Computed values

According to hybrid DFT (HSE06), the (101) facet of Cr3B2 (#127) (slab thickness = 7.6 Å) has a theoretical band gap E_g of 0.00 eV. Experimentally, bulk Cr3B2 (phase not stated) has a band gap of 0 eV (metallic, no gap).
At the DFT (r2SCAN) level, Ca2Pd2SnGe3 (#8) shows a N(E) within ~0.4 eV of E_F of 0.317 states/eV per atom and an enthalpy of mixing ΔH_mix from the Cmcm end members CaPdSn2 and CaPdGe2 of 14.41 meV/atom.